DFT results

Within DD-RSH-CAM with spin-orbit coupling, Mg2Zr5O12 (P-1) is found to have a calculated band gap of 6.9 eV.

Nb5AlSb2 (I4/mcm) was studied in r2SCAN+rVV10, with independent particles, where its film's extinction coefficient k at 193 nm equals 2.05, its film's refractive index n at 193 nm equals 2.23 and its thickness for an optical density of 3 at 193 nm equals 51 nm.

SrZnO2 (strontium zinc oxide) (I-4m2) was studied in DD-r2SCANH with spin-orbit coupling, where its excess of the least direct gap over the band gap by DD-r2SCANH equals 0.00 eV.

MoO6Pb2Zn (R3) was studied in r2SCAN+U, where its volume equals 13 Å³ per atom.